{"compound": "the reaction (CH3)3CNH2* → CH3C(CH2)(CH3)NH2* + H* on Ru(0001) precovered with 0.6 cymene per nm²", "system": "1.59 nm² cell, cymene: p-cymene", "method": "rev-vdW-DF2", "remark": "this method missed its lab check on clean surfaces' barriers", "activation barrier from the adsorbed reactant [eV]": 0.67}